First-principles data

Calculations on ordered Mg<sub>0.5</sub>Hg<sub>0.5</sub>Te (space group R3m) with a calculation of effective masses (r2SCAN on HSE06's structure, without spin-orbit coupling) yield a distance from the holes' edge to the other spin's of 0.00 eV.
Calculations on ZrNiSn half-Heusler with a calculation of effective masses (r2SCAN on HSE06's structure, without spin-orbit coupling) yield a distance from the holes' edge to the other spin's of 0.00 eV.
Calculations on GeIBr (space group R-3m) with a calculation of effective masses (r2SCAN on HSE06+D3's structure, without spin-orbit coupling) yield a distance from the holes' edge to the other spin's of 0.00 eV.